Computed values

With r²SCAN+rVV10, we obtain for the monoclinic Sc₂V₃O₈ (1 0 0) surface [C2/m, no. 12] (film 9.9 angstroms in thickness) a largest spin moment on one atom of 1.340 μB.
Calculations on a thin film exposing the (0001) face of MnPt₂Ni₉ (roughly 12 Å in thickness, a {111} face of the cubic parent, outermost nickel substituted with palladium) with hybrid DFT (HSE06) yield a magnetic moment of 0.90 μB/atom.
Calculations on trigonal Zn₂Au₁₀Ga₉Sb₉ [P31m, no. 157] (closely spaced dopants) with hybrid DFT (HSE06) (remark: doubtful: it includes the strain energy of another functional's geometry) yield an interaction energy of the pair (negative for attraction) of -0.129 eV.
With r²SCANh, we obtain for monoclinic H₂VO₃ [C2/c, no. 15] (remark: doubtful) a computed widest gap near the Fermi level of 2.338 eV.
With SevenNet-0 (machine-learned potential), we obtain for hexagonal InCuGa₂O₄ [P6̄m2, no. 187] a volume of 12.7 Å³/atom.
Calculations on neutral antisite Ca on the Bi sublattice (CaBi) (site 1 of 2) in rhombohedral Ca₃BiO₆ [R3̄, no. 148] (cell size N_atoms = 40) with DFT (r2SCAN) yield a mean outward shift of the defect site's first shell of neighbours of 0.161 Å and a largest shift of a host atom of 0.218 Å.
Calculations on the (101) surface of TaNbC2 [I41/amd] (8.0 Å film) with DFT (PBEsol) yield a density of states within about 0.2 eV of the Fermi level of 0.373 states/eV per atom.
With hybrid DFT (HSE06), we obtain for Sc2Te [I4/mmm] a density of states within about 0.4 eV of the Fermi level of 0.703 states/eV per atom.
Calculations on triclinic Cu₂ZnSiTe₂Se₂ [P1, no. 1] with PET-OMAD-S (machine-learned potential) yield a transverse speed of sound in a polycrystal of 2.162 km/s and an elastic Debye temperature of 252.2 K.
Calculations on a neutral S vacancy in Sn2SSe3 [Pmn21] (24-atom cell) with sX-LDA yield a computed widest gap near the Fermi level of 0.324 eV and a computed gap between filled and empty levels of 0.324 eV.
Calculations on the (001) surface of AlVO4 [C2/m] (6.0 Å film) with PET-MAD-S 1.6 (machine-learned potential) yield a surface energy of 0.54 J/m2.
Calculations on a H dopant on an O site (HO) (site 3 of 3) in orthorhombic MgSeO₄ (magnesium selenate) [Pnma, no. 62] (1/32 substitution) with DFT (PBEsol) yield a substitution energy of 3.27 eV.
Calculations on a Co dopant on a Pt site (CoPt) (4-fold site) in orthorhombic Sr₂MnPt₃Si₄ [C222, no. 21] (1/9 substitution) with DFT (PBEsol) (remark: doubtful) yield a substitution energy of 1.38 eV.
With optPBE-vdW, we obtain for monoclinic ZnCd₂Hg₄STe₆ [Cm, no. 8] (remark: doubtful: it includes the strain energy of another functional's geometry) an energy of mixing from Cd3Hg4STe6 and Zn3Hg4STe6 in the Cm structure of -1.616 meV/atom.
Calculations on a thin film exposing the (0001) face of Mg₂Sc₃Pd₄ (around 9 Å in thickness, indices relative to the ordered structure's axes, outermost Sc exchanged for Y) with hybrid DFT (HSE06) yield a work function of 2.62 eV.
With r²SCAN+D3(BJ)-ATM, we obtain for SrCuSi3 [I4mm] a density of states within about 0.4 eV of the Fermi level of 0.205 states/eV per atom.
Calculations on a Te dopant on a P site (TeP) in hexagonal Ti₂PBi [P6₃/mmc, no. 194] (1/8 substitution) with MS0 (remark: doubtful: it includes the strain energy of another functional's geometry) yield a substitution energy of 1.86 eV.
Calculations on the orthorhombic YNiGeSi (0 0 1) surface [Cmcm, no. 63] (film 4.0 angstroms in thickness) with DFT (PBEsol) yield a work function of 4.39 eV.
With TASK, we obtain for the (100) surface of LaRhNiSi2 [P4/nmm] (8.2 Å film) a density of states within about 0.2 eV of the Fermi level of 0.607 states/eV per atom.
With hybrid DFT (HSE06), we obtain for an Er dopant on a Cd site (ErCd) in rhombohedral cadmium metastannate (1/8 substitution) (remark: doubtful) a computed widest gap near the Fermi level of 2.714 eV, a net spin moment of the cell of 3 μB and a largest spin moment on one atom of 2.964 μB. When undoped CdSnO3 (ilmenite, R-3) is measured, the band gap is 3.07 eV.
With hybrid DFT (HSE06), we obtain for a Te dopant on a Cd site (TeCd) in chalcopyrite cadmium germanium phosphide (1/10 substitution) a lattice constant a of 5.844 Å, a lattice constant c of 10.66 Å, a mean distance from the doped site to its 4 nearest neighbours of 2.773 Å and a change in volume per atom of 1.198 %.
With N12, we obtain for a nanosheet of rhombohedral TiSe₂ (titanium diselenide) [R3̄m, no. 166] (2 monolayers) a density of states within about 0.2 eV of the Fermi level of 0.306 states/eV per atom.
Calculations on an Al dopant on a Ge site (AlGe) in tetragonal LaPd₄Ge₂ [P4₂/mnm, no. 136] (1/8 substitution) with DFT (PBEsol) yield a density of states within about 0.4 eV of the Fermi level of 0.534 states/eV per atom.
Calculations on I substituting for Se (3-fold site) in GeSb2SeTe3 [Pm] (1 in 4) with rev-vdW-DF2 (remark: doubtful) yield a substitution energy of -0.05 eV.
Calculations on a Co dopant on a Li site (CoLi) (site 1 of 2) in hexagonal lithium peroxide (1/36 substitution) with vdW-DF-C09 yield a computed gap between filled and empty levels of 0.589 eV.
With HSE06+D3(BJ), we obtain for a nanosheet of rhombohedral ThOHCl [R3̄m, no. 166] (3 monolayers) a computed smallest direct gap of 5.524 eV and a hole mass (harmonic mean over directions) of 3.026 m_e.
Calculations on a nanosheet of triclinic NiV₂F₁₂ [P1̄, no. 2] (1L) with HISS (remark: doubtful) yield a hole mass (harmonic mean over directions) of 6.479 m_e.
Calculations on the tetragonal LaRhGa₃ (1 0 0) surface [I4mm, no. 107] (film 8.6 angstroms in thickness) with DFT (LDA) yield a work function of 4.15 eV.
Calculations on the tetragonal Hg₂ZnSTe₂ (1 0 0) surface [I4̄m2, no. 119] (film 6.5 angstroms in thickness) with HSEsol yield a computed smallest direct gap of 1.401 eV.
Calculations on rhombohedral Hf₄Te₃SH₄Br₄ [R3m, no. 160] with optPBE-vdW yield a formation energy of -1.09 eV/atom.
With DFT (LDA), we obtain for a neutral Po vacancy (VPo) (site 1 of 3) in monoclinic Rb₂Po₃ [Cc, no. 9] (cell size N_atoms = 30) a computed gap between filled and empty levels of 0.000 eV.
With r²SCAN+rVV10, we obtain for the orthorhombic VPd₅ (0 1 0) surface [Cmmm, no. 65] (film 17.1 angstroms in thickness) a magnetic moment of 0.21 μB/atom.